Computed values

Within HSE06, Pd substituting for Ge (PdGe) in monoclinic indium germanate (1 of 6 replaced) (remark: doubtful: it includes the strain energy of another functional's geometry) is found to have a substitutional energy of 6.9 eV. monoclinic Ga6PAs5 (space group Cm) was studied in PBEsol+D3(BJ), where its calculated energy band gap equals 0.7 eV. Within r2SCAN, a (010)-oriented monoclinic PtSeTe surface (space group P2_1/m) (slab thickness = 7.8 Å) (remark: doubtful: it includes the strain energy of another functional's geometry) is found to have an E_surf of 0.9 J/m^2. Within PBEsol, Cu substituting for Ni in 2H-BaNiO3 (space group P63/mmc) (1 in 6) is found to have a calculated electronic gap between occupied and empty levels of 0.000 eV. Within PBEsol, a (100)-oriented tetragonal Sn2Ag2Ba surface (space group I4/mmm) (slab thickness = 4.8 Å) is found to have a mean density of states in a window of roughly ±0.2 eV centred on E_F of 0.835 states/eV per atom. Within LAK, orthorhombic GaAlPd2Mg6 (space group Pmm2) (remark: doubtful: it includes the strain energy of another functional's geometry) is found to have a ΔH_f of -0.3 eV atom⁻¹. Within PBEsol, tetragonal La2MgCa (space group P4mm) (remark: without LO-TO splitting) is found to have a highest Γ-point phonon frequency of 194 1/cm. Within PET-OMat-S (machine-learned potential), monoclinic SnNi6Sr2 (space group C2/m) is found to have a ΔH_f of 0.0 eV atom⁻¹. The (110) surface of MgTaRuIr (space group F-43m) (15.4 Å film) was studied in LDA, where its calculated energy band gap equals 0.0 eV. Cd2ZnS3 (space group Cm) was studied in Stillinger-Weber (force field), where its mean atomic volume equals 23 Å^3/atom. cubic Co4TaZr (space group F-43m) was studied in BEEF-vdW, where its mean atomic volume equals 13 Å^3/atom. A (001) film of Y2CoAl4Ge2 (about 10 Å thick (on the ordered crystal's own axes), with La for the outermost Y) was studied in AM05 (remark: doubtful), where its work function φ equals 1.0 eV. Sb substituting for Si in petedunnite (CaZnSi2O6) (space group C2/c) (1 in 8) was studied in mTASK, where its total magnetic moment per cell equals 0.997 Bohr magnetons and its largest atomic spin magnetic moment equals 0.275 Bohr magnetons. Within HSE06, a 2D sheet of Hf3S3Se2Te is found to have a calculated max. energy gap near E_F of 1.286 eV and a calculated electronic gap between occupied and empty levels of 1.286 eV. triclinic VFeP2O8F2 (space group P-1) was studied in SCAN+rVV10, where its largest atomic spin magnetic moment equals 4.220 Bohr magnetons. Cu substituting for Ru in Ru (space group Fm-3m) (1 in 27) was studied in r2SCAN, where its mean density of states in a window of roughly ±0.4 eV centred on E_F equals 0.980 states/eV per atom. Within PBEsol, orthorhombic ZnAu5Pd6 (space group Immm) is found to have a cell length a of 4.081 Å, a lattice constant b of 7.445 Å and a lattice constant c of 12.21 Å. Within PBEsol, monoclinic AgMgSe2O6 (space group C2/m) is found to have a mean density of states in a window of roughly ±0.4 eV centred on E_F of 0.210 states/eV per atom. Within TM, Ge substituting for Ga in La3Ga4Cl (space group I4/mcm) (1 in 16) is found to have a mean density of states in a window of roughly ±0.4 eV centred on E_F of 0.402 states/eV per atom. A neutral vacancy on the Pd sublattice (VPd) in tetragonal GaPd2MgSr (space group I-4m2) (vs. pure elements, 25 atoms/cell) was studied in OFR2 (remark: doubtful: it includes the strain energy of another functional's geometry), where its ΔE_f equals 1.5 eV. Within r2SCAN, a neutral vacancy on the Te sublattice (VTe) in a sheet of GaInSTe (36-atom host supercell) (remark: doubtful) is found to have an EA of 5.2 eV. Ge substituting for In (GeIn) (site 1 of 4) in monoclinic Ga3In4Sb7 (space group Cm) (1 of 12 replaced) was studied in PBEsol (remark: doubtful), where its substitutional energy equals 0.6 eV. Al substituting for Nb (AlNb) in trigonal NbHfTe4 (space group P-3m1) (1 of 4 replaced) was studied in r2SCAN, where its mean density of states in a window of roughly ±0.4 eV centred on E_F equals 0.390 states/eV per atom. Within SevenNet-0 (machine-learned potential), monoclinic Sc4AsPSe2 (space group P2/m) is found to have an energy relative to the composition-weighted average of Sc2AsSe and Sc2PSe in their R-3m forms of -0.739 meV atom⁻¹. Nb substituting for Li (NbLi) in LiNbO3-type lithium tantalate (1 of 8 replaced) was studied in r²SCAN+D3(BJ), where its substitutional energy equals 3.5 eV. Within r2SCAN, Rb substituting for Cs (RbCs) in tetragonal PdCs2H2 (space group I4/mmm) (1 of 10 replaced) is found to have a cell length a of 4.477 Å, a lattice constant c of 13.31 Å, a mean dopant-site bond length (CN = 5) of 3.045 Å and an atomic volume change ΔΩ/Ω_0 of -1.257 %. hexagonal NiFeGe (space group P-62m) was studied in r²SCAN+rVV10, where its total magnetic moment per atom equals 0.8 μB/atom. A neutral vacancy on the Bi sublattice (VBi) in monoclinic Bi4Rh (space group C2/m) (Rh-rich case, periodic cell with 30 atoms) was studied in r²SCAN+rVV10 (remark: doubtful: it includes the strain energy of another functional's geometry), where its ΔE_f equals 0.6 eV. Within MACE-MPA-0 (machine-learned potential), a (100)-oriented monoclinic ordered TlBr0.8I0.2 surface (space group C2/m) (slab thickness = 13.5 Å) is found to have an E_surf of 0.2 J/m^2. Within PBEsol, Zr2TeSe (space group Amm2) is found to have a mean atomic volume of 21 Å^3/atom. monoclinic NbTlOF4 (space group C2) was studied in PBEsol, where its min. internuclear distance equals 1.779 Å. Within PBEsol, the (001) surface of V2Ru (space group Cmcm) (10.5 Å film) is found to have a work function φ of 4.8 eV.